Calculated properties

HSE06 on r2SCAN geometries run on carborundum (space group F-43m), N on C's site at the C core of the Lomer edge dislocation, Burgers vector 1/2⟨110⟩, line along ⟨110⟩, glide plane (001), core structure: 5/7 ring, one defect per 12.3 Å of line (remark: not checked against measurements; the crystal between the cell's cores is strongly sheared) finished: equilibrium charge state q at the dislocation core for EF = E_VBM + Eg/2 = 1 e, ground-state charge of the defect in bulk material away from the dislocation, EF at the middle of the band gap = 1 e
DD-PBE0 on r2SCAN geometries run on an extra Cu atom in amorphous Zr2Al2O7, Fermi level at mid-gap (remark: not checked against measurements; a learned potential made the glass) finished: thermodynamically stable charge state = 1 e
PBEsol on r2SCAN geometries run on amorphous SiO2 with one added Li atom, Fermi energy at midgap (remark: not checked against measurements; a learned potential made the glass) finished: thermodynamically stable charge state = 1 e
HSE06 on r2SCAN geometries run on added sodium atom in borosilicate glass with B:Si = 4:15, Fermi energy at midgap (remark: not checked against measurements; the glass is a bond-switching model) finished: thermodynamically stable charge state = 1 e
PBEsol on r2SCAN geometries run on an extra Al atom in amorphous AlN, Fermi level at mid-gap (remark: not checked against measurements; a learned potential made the glass) finished: thermodynamically stable charge state = 3 e
r2SCAN meta-GGA run on amorphous Al2SiO5 with one added Zn atom, Fermi energy at midgap (remark: not checked against measurements; a learned potential made the glass) finished: thermodynamically stable charge state = 2 e
HSE06 on r2SCAN geometries run on elemental silicon (space group Fd-3m), Ni on Si's site at the 90° Shockley partial, Burgers vector 1/6⟨112⟩, line along ⟨110⟩, glide plane (111), core structure: glide set, with the double-period reconstruction, one defect per 15.4 Å of line (remark: not checked against measurements) finished: equilibrium charge state q at the dislocation core for EF = E_VBM + Eg/2 = 0.00 e, ground-state charge of the defect in bulk material away from the dislocation, EF at the middle of the band gap = -1 e, Fermi level above the bulk VBM at which the defect at the core changes between charge states 0 and -1 = 0.66 eV, Fermi level above the bulk VBM at which the defect at the core changes between charge states -1 and -2 = 0.88 eV, (+1/0) transition level above the bulk valence band maximum for the defect in bulk material = 0.12 eV, (0/-1) transition level above the bulk valence band maximum for the defect in bulk material = 0.57 eV
PBEsol on r2SCAN geometries run on amorphous Si2N2O with one added Li atom, Fermi energy at midgap (remark: not checked against measurements; a learned potential made the glass; the guest binds to a flaw of the glass in some cells) finished: thermodynamically stable charge state = 1 e
r2SCAN meta-GGA run on amorphous Y2O3 with one added K atom, Fermi energy at midgap (remark: not checked against measurements; a learned potential made the glass) finished: thermodynamically stable charge state = 1 e
r2SCAN+rVV10 on r2SCAN geometries run on isolated La atom dissolved in a-SiOₓ of composition x = 1.5, Fermi energy at midgap (remark: not checked against measurements; the glass is a bond-switching model) finished: thermodynamically stable charge state = 1 e
r2SCAN meta-GGA run on an extra Al atom in amorphous TiSi2O6, Fermi level at mid-gap (remark: not checked against measurements; a learned potential made the glass; the cell was lower at charge +2, which isn't counted) finished: thermodynamically stable charge state = 3 e
r2SCAN+rVV10 on r2SCAN geometries run on an extra Na atom in amorphous Y2Si2O7, Fermi level at mid-gap (remark: not checked against measurements; a learned potential made the glass) finished: thermodynamically stable charge state = 1 e
HSE06 on r2SCAN geometries run on GaAs (space group F-43m), O on As's site at the As core of the 90° Shockley partial, Burgers vector 1/6⟨112⟩, line along ⟨110⟩, glide plane (111), core structure: glide set, with the double-period reconstruction, one defect per 16.0 Å of line (remark: not checked against measurements) finished: equilibrium charge state q at the dislocation core for EF = E_VBM + Eg/2 = -1 e, ground-state charge of the defect in bulk material away from the dislocation, EF at the middle of the band gap = 1 e, (+1/-1) transition level above the bulk valence band maximum for the defect in bulk material = 0.96 eV
HSE06 on r2SCAN geometries run on GaN (space group P63mc), interstitial Cu at the threading mixed (a+c) dislocation, Burgers vector 1/3⟨11-23⟩, line along [0001], glide plane (1-100), lowest core structure found, one defect per 10.4 Å of line (remark: not checked against measurements) finished: equilibrium charge state q at the dislocation core for EF = E_VBM + Eg/2 = 1 e, ground-state charge of the defect in bulk material away from the dislocation, EF at the middle of the band gap = 1 e, Fermi level above the bulk VBM at which the defect at the core changes between charge states +1 and -1 = 1.89 eV
PBEsol on r2SCAN geometries run on atomic Cu incorporated interstitially in a-C:H ([H] = 36 at.%), Fermi energy at midgap (remark: not checked against measurements; the glass is a bond-switching model) finished: thermodynamically stable charge state = 0.00 e
r2SCAN+rVV10 on r2SCAN geometries run on an extra Cu atom in amorphous SiBCN with 8% H, Fermi level at mid-gap (remark: not checked against measurements; the glass is a bond-switching model; no lower charge was tried; the guest binds to a flaw of the glass in some cells) finished: thermodynamically stable charge state = -1 e